DFT results

Compound  Case  Functional  Remark  Net spin moment (charge -7) [μB]
ferroelectric orthorhombic HfO₂  Mg-Ta pair (Mg_{Hf}–Ta_{Hf})  HSE06 hybrid DFT  some electrons of Mg_Hf–Ta_Hf(-7) may be the host's own; Mg_Hf–Ta_Hf(-7) may not be converged  0